Calculated properties

| Crystal | Symmetry | Functional | Result |
|---|---|---|---|
| V7Al | Cmmm | r²SCAN | field gradient Vzz (Al) -0.79 ×10²¹ V/m²; field gradient's asymmetry (Al) 0.21; quadrupole coupling size (Al) 2.80 MHz; highest NQR line (Al) 0.832 MHz |
| BaMg2GaGe | I4mm | r²SCAN | field gradient Vzz (Ge) 5.84 ×10²¹ V/m²; field gradient's asymmetry (Ge) 0.00; quadrupole coupling size (Ge) 27.7 MHz; highest NQR line (Ge) 4.61 MHz |